Simulation summary

Task: estimate the binary-encounter-Bethe (BEB) theory on Hartree-Fock orbitals with an ωB97M-V threshold result for gaseous CoCl2(OMe2) (name: dichloro(dimethyl ether)cobalt) (remark: not checked against measurements; Hartree-Fock's electronic state may differ from DFT's).
Answer: electron-impact TICS at 70 eV 15.7 Å², electron-impact TICS at 100 eV 15.5 Å², electron-impact TICS at 200 eV 12.8 Å², electron-impact TICS at 500 eV 7.79 Å² and electron-impact TICS at 1000 eV 4.82 Å²

Q: What does binary-encounter-Bethe (BEB) theory on Hartree-Fock orbitals with an ωB97M-V threshold give for gaseous SiCpF2 (name: (cyclopentadienyl)difluorosilicon) (remark: not checked against measurements)?
A: The electron-impact TICS at 70 eV is 14.4 Å², the electron-impact TICS at 100 eV is 14.4 Å², the electron-impact TICS at 200 eV is 11.8 Å², the electron-impact TICS at 500 eV is 7.16 Å² and the electron-impact TICS at 1000 eV is 4.40 Å².

Q: What does binary-encounter-Bethe (BEB) theory on Hartree-Fock orbitals with an ωB97M-V threshold give for gaseous ZnH(OEt) (name: ethoxohydridozinc) (remark: not checked against measurements)?
A: The electron-impact TICS at 70 eV is 9.87 Å², the electron-impact TICS at 100 eV is 9.90 Å², the electron-impact TICS at 200 eV is 8.37 Å², the electron-impact TICS at 500 eV is 5.30 Å² and the electron-impact TICS at 1000 eV is 3.36 Å².

Q: What does binary-encounter-Bethe (BEB) theory on Hartree-Fock orbitals with an ωB97M-V threshold give for gaseous CI4 (name: tetraiodomethane) (remark: not checked against measurements)?
A: The electron-impact TICS at 70 eV is 22.2 Å², the electron-impact TICS at 100 eV is 20.3 Å², the electron-impact TICS at 200 eV is 14.7 Å², the electron-impact TICS at 500 eV is 8.04 Å² and the electron-impact TICS at 1000 eV is 4.74 Å².

Task: estimate the binary-encounter-Bethe (BEB) theory on Hartree-Fock orbitals with an ωB97M-V threshold result for gaseous Ir(SiH3) (name: (silyl)iridium) (remark: not checked against measurements; Hartree-Fock's electronic state may differ from DFT's).
Answer: electron-impact TICS at 70 eV 11.3 Å², electron-impact TICS at 100 eV 10.7 Å², electron-impact TICS at 200 eV 8.22 Å², electron-impact TICS at 500 eV 4.74 Å² and electron-impact TICS at 1000 eV 2.85 Å²

Task: estimate the binary-encounter-Bethe (BEB) theory on Hartree-Fock orbitals with an ωB97M-V threshold result for gaseous IrCl2Br (name: bromodichloroiridium) (remark: not checked against measurements; Hartree-Fock's electronic state may differ from DFT's).
Answer: electron-impact TICS at 70 eV 14.2 Å², electron-impact TICS at 100 eV 13.8 Å², electron-impact TICS at 200 eV 10.9 Å², electron-impact TICS at 500 eV 6.36 Å² and electron-impact TICS at 1000 eV 3.85 Å²

Q: What does binary-encounter-Bethe (BEB) theory on Hartree-Fock orbitals with an ωB97M-V threshold give for gaseous BH2(NMe2) (name: (dimethylamino)borane) (remark: not checked against measurements)?
A: The electron-impact TICS at 70 eV is 9.99 Å², the electron-impact TICS at 100 eV is 9.77 Å², the electron-impact TICS at 200 eV is 7.76 Å², the electron-impact TICS at 500 eV is 4.55 Å² and the electron-impact TICS at 1000 eV is 2.76 Å².

Q: What does binary-encounter-Bethe (BEB) theory on Hartree-Fock orbitals with an ωB97M-V threshold give for gaseous ZnMe(dmp) (name: (3-dimethylaminopropyl)(methyl)zinc) (remark: not checked against measurements)?
A: The electron-impact TICS at 70 eV is 21.0 Å², the electron-impact TICS at 100 eV is 20.6 Å², the electron-impact TICS at 200 eV is 16.8 Å², the electron-impact TICS at 500 eV is 10.2 Å² and the electron-impact TICS at 1000 eV is 6.30 Å².